First-principles data

| Formula | Symmetry | System | Method | Density of states within about 0.4 eV of the Fermi energy [states/eV per atom] | Spin polarization ratio near the Fermi energy [%] | Total spin moment m_s of the cell [μ_B] | Largest local magnetic moment (spin contribution) [μ_B] |
|---|---|---|---|---|---|---|---|
| MnRu7Si4 | Cm | close pair | r2SCAN | 0.680 | -0.25 | 5.758 | 3.247 |